## P-Ti3AlC, vanadium at the titanium position, substituted fraction x = 1/24
r²SCAN results
substitution energy: 0.77 eV